With HSE06 hybrid DFT, we obtain for the (010) surface of BeZn3SeTe3 (Cm) (8.3 Å film) a conduction band minimum below the vacuum level of 3.01 eV.